## Co substituting for Si at the asymmetric 61.9° grain boundary (1 -5 5)/(-7 -1 1) (Σ17) in fluorite CoSi2, minimum-energy configuration among those tested, 1.98 antisite atoms/nm²
LAK + Landauer transport results
remark: the same calculation in r2SCAN missed its lab check on pure metals' clean boundaries; may depend on the cell's size; without spin, though a magnetic state lies lower; may not be converged
specific resistance: 3.15 fΩ m²
average probability that an electron coming from the (1 -5 5) grain is reflected: 71.5 %
average probability that an electron coming from the (-7 -1 1) grain is reflected: 71.1 %
areal Landauer conductance: 0.2266 ×10¹⁵ S/m²

## gaseous PH2I⁻, doublet, anion of: iodophosphine
ωB97X-D3(BJ) results
ZPVE: 0.425 eV